First-principles data

| Crystal | Space group | System | Theory | Result |
|---|---|---|---|---|
| Y3PSb2 (100) | #139 | 6.3 Å thin film | WC | vacuum work function 3.6 eV |
| Pt5PdCu4 | #123 | - | optB88-vdW | calculated E_gap 0.0 eV |